Simulation summary

r²SCAN gives interstitial H near the interface of amorphous Al2O3 on bixbyite In2O3(001) (1.2 Å into the amorphous Al2O3 from interface 1, bonded to 1 O at charge +1, bonded to 2 In at charge -1) (remark: one site in one model; one charge is only metastable; its depth differs with its charge; the same calculation in HSE06 missed its lab check) an ε(+1/-1) above E$_V$ of bixbyite In$_2$O$_3$ of 2.97 eV.